Simulation summary

neptunium monophosphide (NpP) (Fm3̄m) by PBEsol => magnetic moment per atom 1.78 μB/atom